Calculated properties

crystal  case  theory  density of states within about 0.2 eV of the Fermi energy [states/eV per atom]  spin polarisation in the vicinity of the Fermi level [%]  highest spin moment of any atom [μB]
Ga₂MnMg₆  (10-10)-oriented film, about 14 Å thick, orientation given in the ordered crystal's axes, with aluminum in place of the outermost gallium  PBEsol  0.651  -38.58  3.422